Calculations on a substitutional zinc impurity at the aluminum site (11-fold site) in δ-Al3Ni2 (1/18 substitution) with DFT (LDA) yield a density of electronic states g(E) within roughly 0.4 eV on either side of the Fermi level of 0.313 states/eV per atom. Calculations on a neutral copper vacancy defect (next to 4 Al and 4 Cu) in beta1-Cu3Al (Fm-3m) (cell size N_atoms = 32) with DFT-PBEsol yield a density of electronic states g(E) within roughly 0.4 eV on either side of the Fermi level of 0.289 states/eV per atom. Calculations on a substitutional platinum impurity at the cobalt site (site 1 of 2) in tetragonal NbCo3 (P4/mmm) (biaxial ε∥ = -2% on (001), 16.7% Pt) with DFT-r2SCAN yield a density of electronic states g(E) within roughly 0.4 eV on either side of the Fermi level of 0.481 states/eV per atom, a spin polarization near the Fermi level of -53.78 %, a total spin magnetic moment of the cell of 2.756 Bohr magnetons and a largest local magnetic moment (spin contribution) of 0.957 Bohr magnetons. With DFT-PBE, we obtain for S substituting for P in Sc2PCl3 (P4/mmm) (1 in 4) a density of electronic states g(E) within roughly 0.4 eV on either side of the Fermi level of 0.229 states/eV per atom. Calculations on orthorhombic Ta2NiSe5 with DFT-PBE yield a density of electronic states g(E) within roughly 0.4 eV on either side of the Fermi level of 0.264 states/eV per atom. Calculations on trigonal ordered Si0.5Ge0.375Sn0.125 (P3m1) with LAK yield a density of electronic states g(E) within roughly 0.4 eV on either side of the Fermi level of 0.039 states/eV per atom. Calculations on trigonal TiS2 (P-3m1) with PBE+D3(BJ) yield a density of electronic states g(E) within roughly 0.4 eV on either side of the Fermi level of 0.220 states/eV per atom. With DFT-PBE, we obtain for a substitutional germanium impurity at the silicon site in B20 NiSi (doped with 6.25% germanium) a density of electronic states g(E) within roughly 0.4 eV on either side of the Fermi level of 0.367 states/eV per atom.